First-principles data

r2SCAN meta-GGA gives cubic PbMn₃ (Pm3̄m, cubic) (remark: not the ground state; doubtful) a lowest Γ-point phonon frequency excluding acoustic modes (imaginary reported as negative) of 107.0 cm-1.